intermetallic Li₂AgPd [Fm3̄m, No. 225], (110) surface plane, 6.3-Å-thick slab; LDA; avg. NN distance rNN: 2.505 Å; film thickness t from the outermost nuclear positions: 4.750 Å; separation of the closest pair of atoms: 2.423 Å
disodium triselenide (Na₂Se₃) [Cmc2₁, No. 36], (110) surface plane, 17.3-Å-thick slab; PBEsol; avg. NN distance rNN: 2.652 Å; film thickness t from the outermost nuclear positions: 16.75 Å; separation of the closest pair of atoms: 2.384 Å
CoAgCu2 [P4/mmm], (110) surface, 5.7 Å film; PBE; avg. NN distance rNN: 2.528 Å; film thickness t from the outermost nuclear positions: 4.251 Å; separation of the closest pair of atoms: 2.433 Å
HfSnS₂Se₂ [C2/m, No. 12], 2D sheet, 2-layer stack; PBE+D3(BJ); avg. NN distance rNN: 2.607 Å; vertical distance between the top and bottom atoms: 9.364 Å; average layer spacing d_avg: 6.060 Å
VTaC2 [P4/mmm], (110) surface, 6.5 Å film; PBE; avg. NN distance rNN: 2.097 Å; film thickness t from the outermost nuclear positions: 4.493 Å; separation of the closest pair of atoms: 1.979 Å
AuBiAsCl [R3m, No. 160], 2D sheet, 2-layer stack; PBE+D3(BJ); avg. NN distance rNN: 2.758 Å; vertical distance between the top and bottom atoms: 12.94 Å; average layer spacing d_avg: 7.794 Å
intermetallic Fe₃Ni₂ [C2/m, No. 12], (110) surface plane, 7.5-Å-thick slab; PBEsol; avg. NN distance rNN: 2.331 Å; film thickness t from the outermost nuclear positions: 6.652 Å; separation of the closest pair of atoms: 2.277 Å
intermetallic Nb₃Mo₄ [C2/m, No. 12], (001) surface plane, 14.2-Å-thick slab; PBE; avg. NN distance rNN: 2.713 Å; film thickness t from the outermost nuclear positions: 12.85 Å; separation of the closest pair of atoms: 2.670 Å
lanthanum diantimonide (LaSb₂) [Cmce, No. 64], (110) surface plane, 8.9-Å-thick slab; PBEsol; avg. NN distance rNN: 3.005 Å; film thickness t from the outermost nuclear positions: 6.923 Å; separation of the closest pair of atoms: 2.869 Å
CuPt-ordered GaP₀.₅As₀.₅, (112̄0) surface plane, 7.8-Å-thick slab; r2SCAN; avg. NN distance rNN: 2.358 Å; film thickness t from the outermost nuclear positions: 6.547 Å; separation of the closest pair of atoms: 2.322 Å
ordered TiSi₀.₅Ge₀.₅ [P6̄m2, No. 187], (010) surface plane, 3.5-Å-thick slab; PBEsol; avg. NN distance rNN: 2.479 Å; film thickness t from the outermost nuclear positions: 2.025 Å; separation of the closest pair of atoms: 2.468 Å
GeBiSbTe4 [R3m], sheet, 1 layer; rev-vdW-DF2; avg. NN distance rNN: 2.999 Å; vertical distance between the top and bottom atoms: 11.24 Å; lattice parameter along the a axis: 4.270 Å
PbSiGe₂ [R3m, No. 160], (112̄0) surface plane, 6.3-Å-thick slab; PBE; avg. NN distance rNN: 2.485 Å; film thickness t from the outermost nuclear positions: 5.254 Å; separation of the closest pair of atoms: 2.373 Å
vacancy-ordered double perovskite cesium hexachlorotellurate(IV), (111) surface plane, 6.0-Å-thick slab; r2SCAN; avg. NN distance rNN: 2.791 Å; film thickness t from the outermost nuclear positions: 2.920 Å; separation of the closest pair of atoms: 2.561 Å
tin lead sulfide SnPbS₂, (110)-oriented slab, slab thickness ca. 12 Å, Miller indices {100} in the underlying cubic lattice, Cd substitution at the outermost Pb positions; rev-vdW-DF2; avg. NN distance rNN: 2.655 Å; vertical distance between the top and bottom atoms: 9.029 Å; nearest-neighbour distance from a substitution site to the rest of the slab: 2.567 Å
Nb2WMo2 [R-3m], (0001) surface, 13.8 Å film; PBEsol; avg. NN distance rNN: 2.659 Å; film thickness t from the outermost nuclear positions: 12.31 Å; separation of the closest pair of atoms: 2.475 Å
pyrite-type ruthenium(IV) sulfide, (001) surface plane, 11.2-Å-thick slab; r2SCAN; avg. NN distance rNN: 2.224 Å; film thickness t from the outermost nuclear positions: 9.628 Å; separation of the closest pair of atoms: 2.173 Å
CaAg [Cmcm], (001) surface, 11.7 Å film; PBE; avg. NN distance rNN: 3.012 Å; film thickness t from the outermost nuclear positions: 9.214 Å; separation of the closest pair of atoms: 2.873 Å
SnPtS₂Se₂ [C2/m, No. 12], 2D sheet, thickness 1 layer; PBE+D3(BJ); avg. NN distance rNN: 2.471 Å; vertical distance between the top and bottom atoms: 2.903 Å; lattice parameter along the a axis: 3.689 Å; lattice constant b: 6.375 Å
Hf2Sn2SeS3Te4, sheet; PBE; avg. NN distance rNN: 2.677 Å; vertical distance between the top and bottom atoms: 3.763 Å; lattice parameter along the a axis: 7.666 Å; lattice constant b: 13.62 Å; mean bond length at the Se site for 3-fold coordination: 2.750 Å; mean bond length at the S site for 3-fold coordination: 2.619 Å
Au4Ag [R-3m], (10-11) surface, 5.0 Å film; PBE; avg. NN distance rNN: 2.791 Å; film thickness t from the outermost nuclear positions: 3.998 Å; separation of the closest pair of atoms: 2.782 Å
intermetallic Ni₂GaBi [Pmc2₁, No. 26], (010) surface plane, 6.0-Å-thick slab; PBEsol; avg. NN distance rNN: 2.417 Å; film thickness t from the outermost nuclear positions: 5.197 Å; separation of the closest pair of atoms: 2.319 Å
chalcopyrite CGSe [I4̄2d, No. 122], (110) surface plane, 8.1-Å-thick slab; PBE; avg. NN distance rNN: 2.394 Å; film thickness t from the outermost nuclear positions: 6.742 Å; separation of the closest pair of atoms: 2.343 Å
osmium(IV) sulfide (OsS₂) [Pnnm, No. 58], (100) surface plane, 18.0-Å-thick slab; r2SCAN; avg. NN distance rNN: 2.279 Å; film thickness t from the outermost nuclear positions: 17.66 Å; separation of the closest pair of atoms: 2.140 Å
carborundum (SiC) [Cm, No. 8], (010) surface plane, 7.0-Å-thick slab; PBE; avg. NN distance rNN: 1.709 Å; film thickness t from the outermost nuclear positions: 5.964 Å; separation of the closest pair of atoms: 1.417 Å
InAl₄P₂As₃ [R3m, No. 160], (112̄0) surface plane, 4.0-Å-thick slab; PBEsol; avg. NN distance rNN: 2.368 Å; film thickness t from the outermost nuclear positions: 2.939 Å; separation of the closest pair of atoms: 2.295 Å
hcp elemental ruthenium [P6₃/mmc, No. 194], (101̄0) surface plane, 11.8-Å-thick slab; PBE; avg. NN distance rNN: 2.636 Å; film thickness t from the outermost nuclear positions: 9.991 Å; separation of the closest pair of atoms: 2.616 Å
HfO2 [P42/nmc], (101) surface, 11.7 Å film; PBEsol; avg. NN distance rNN: 2.063 Å; film thickness t from the outermost nuclear positions: 10.35 Å; separation of the closest pair of atoms: 2.039 Å
indium gallium antimonide In₂GaSb₃ [I4̄m2, No. 119], (100) surface plane, 9.2-Å-thick slab; PBE; avg. NN distance rNN: 2.781 Å; film thickness t from the outermost nuclear positions: 7.579 Å; separation of the closest pair of atoms: 2.682 Å
low cristobalite (silicon(IV) oxide), (100) surface plane, 5.1-Å-thick slab; PBE; avg. NN distance rNN: 1.647 Å; film thickness t from the outermost nuclear positions: 2.172 Å; separation of the closest pair of atoms: 1.633 Å
hcp zirconium, (101̄0) surface plane, 8.3-Å-thick slab; PBEsol; avg. NN distance rNN: 3.004 Å; film thickness t from the outermost nuclear positions: 5.097 Å; separation of the closest pair of atoms: 3.003 Å
SiGe3H, sheet, with Br for the outermost H; PBEsol; avg. NN distance rNN: 2.370 Å; vertical distance between the top and bottom atoms: 15.17 Å; nearest-neighbour distance from a substitution site to the rest of the slab: 2.315 Å